| Formula | Symmetry | Case | experiment | Theory | Remark | Result |
|---|---|---|---|---|---|---|
| TiScY | I4mm, no. 107 | - | - | optB88-vdW | - | computed band-gap energy 0.00 eV |
| VH4O2Br2 | C2/m, no. 12 | - | - | DFT-PBEsol | not the ground state | E_form -1.04 eV/atom |
| Cd3Pd2 | P-3m1, no. 164 | - | - | PET-OMat-S (machine-learned potential) | - | lowest Γ-point phonon frequency excluding acoustic modes (imaginary reported as negative) 77.99 cm^-1 |
| Mo2MgS4 | Fd-3m, no. 227 | - | - | PET-MAD-S 1.6 (machine-learned potential) | without LO-TO splitting | highest-frequency Γ mode without LO–TO splitting 442 cm^-1 |
| AtCl3 | Cmc2_1, no. 36 | sheared by +1.8% between the [100] and [001] axes | - | PET-MAD-S 1.6+D3(BJ) (machine-learned potential) | doubtful: it relaxed to a cell whose proportions differ from the given one's by over 8% | lowest Γ-point phonon frequency excluding acoustic modes (imaginary reported as negative) 35.01 cm^-1 |
| AlLuIn2Se6 | R3, no. 146 | - | - | DFT (r2SCAN) | - | E_form -1.04 eV/atom |
| FrBiBr6 | R-3 | - | - | PBE0-1/3+SOC | - | computed band-gap energy 2.47 eV |
| Ta2WMoN4 | P3m1 | - | - | DFT-PBEsol | - | V/N 10.2 A^3/atom |
| PdSiS3 | C2/m | -0.75% uniaxial strain along [010] | - | r2SCAN+rVV10 | - | computed smallest direct gap 1.621 eV |
| Cu2Ti3 | I4/mmm, no. 139 | - | Cu0.4Ti0.6 (alloy, amorphous): Debye temperature 306 K (calorimetric, melt-spun ribbon, from low-temperature T^3 term, pulse calorimetry) | PET-OMAD-S (machine-learned potential) | - | C44 83.52 GPa; Poisson's ratio (Hill) 0.319; polycrystalline P-wave velocity 5.504 km/s; speed of sound (shear waves, polycrystal) 2.840 km/s; Debye temperature derived from elastic moduli 389.3 K |
| Mg5ZnSe6 | Cm | - | - | hybrid DFT (HSE06) | - | E_form -1.32 eV/atom |
| Mg3Zn2O5 | R-3m | - | - | rigid-ion Morse (force field) | - | G_H 105.4 GPa; VRH Young's modulus 263.8 GPa; C11 320.4 GPa; C12 107.7 GPa; C13 101.9 GPa; C33 326.5 GPa |
| AgSbTe | C2/c, no. 15 | - | - | PET-OMat-S (machine-learned potential) | - | lowest Γ-point phonon frequency excluding acoustic modes (imaginary reported as negative) 29.38 cm^-1; average lattice thermal conductivity at 300 K 0.734 W/m·K; average κ_L at 300 K (isotopically pure) 0.736 W/m·K |
| PtZnAs | F-43m, no. 216 | - | - | hybrid DFT (HSE06) | - | computed band-gap energy 0.00 eV |
| VReB2 | Amm2, no. 38 | - | - | HSEsol | - | computed band-gap energy 0.00 eV |
| Cu2RaCl6 | Immm, no. 71 | same cell size and shape as RaAg2Cl6 | - | HSEsol | doubtful: it relaxed to a cell whose proportions differ from the given one's by over 8% | computed band-gap energy 0.00 eV |
| Co2CaSiP | I4mm, no. 107 | - | - | DFT (r2SCAN) | - | D(E) averaged from about 0.2 eV below to about 0.2 eV above E_F 0.543 states/eV per atom; directionally averaged bare plasma frequency 3.650 eV; bare in-plane plasma frequency ω_p,ab 3.409 eV; c-axis Drude plasma frequency 4.089 eV; ρ_0λ averaged over transport directions 14.90 10⁻¹⁶ Ω m²; basal-plane ρλ 15.52 10⁻¹⁶ Ω m² |
| Be2SiCN4 | I212121 | - | - | hybrid DFT (HSE06) | - | computed band-gap energy 5.03 eV |
| CdCo2Ge2 | P-3m1, no. 164 | - | - | DFT-PBEsol | - | computed band-gap energy 0.00 eV |
| Al3GaP3Sb | Cm, no. 8 | at 1 GPa | - | PET-OMat-S (machine-learned potential) | without LO-TO splitting | highest-frequency Γ mode without LO–TO splitting 417 cm^-1 |
| FeNi4 | Immm | - | - | AM05 | - | D(E) averaged from about 0.2 eV below to about 0.2 eV above E_F 1.228 states/eV per atom; near-E_F spin polarization -73.20 %; maximum spin magnetic moment on a single atom 2.676 μB |
| InCuSe2 | P-4m2, no. 115 | - | InCuSe2 (chalcopyrite, I-42d): band gap 1.0 eV (direct) | HSE12s | - | computed band-gap energy 0.90 eV |
| CuGeNO | Pmmn | - | - | hybrid DFT (HSE06) | doubtful | hole effective mass (harmonic mean over directions) 0.751 m_0 |
| NiAlP | P-6m2, no. 187 | - | - | DFT-PBEsol | - | bulk modulus B_0 133 GPa |
| Tl2PBi | I-42d | on the lattice of In2PBi | - | DFT-PBEsol | without LO-TO splitting | highest-frequency Γ mode without LO–TO splitting 296 cm^-1 |
| Cd2OTe | I-42d, no. 122 | - | - | hybrid DFT (HSE06) | - | V/N 23.8 A^3/atom |
| Ba3Te | C2/m, no. 12 | - | - | DFT (r2SCAN) | - | V/N 59.3 A^3/atom |
| TiCdLiNaO4 | I-4, no. 82 | under biaxial strain of +3% in the (001) plane | - | DFT-PBEsol | - | static dielectric constant ε_0 8.9 |
| SnNa2O3 | C2/c, no. 15 | - | - | DFT (r2SCAN) | - | a 10.03 Å; unit-cell parameter b 6.811 Å; c 5.749 Å; D_calc 4.034 g/cc; average nearest-neighbor distance 2.079 Å; angle β between the conventional lattice vectors a and c 117.0 degrees |
| Ga3Al2As5 | R3m | - | - | DFT (r2SCAN) | - | V/N 22.8 A^3/atom |
| GaCuBeSe3 | Cm, no. 8 | - | - | DFT-PBEsol | - | computed smallest direct gap 0.652 eV |
| In4SbAs3 | Pm-3m, no. 221 | - | - | DFT (LDA) | - | V/N 23.4 A^3/atom |